Computed values

DFT-PBEsol gives the (100) SrCuGe surface (I41md) (8.6 Å thin film) a density of states within about 0.2 eV of the Fermi level of 0.566 states/eV per atom.
r2SCAN-L gives the (100) HfNi7As2 surface (I4/mmm) (7.4 Å thin film) a density of states within about 0.2 eV of the Fermi level of 0.774 states/eV per atom.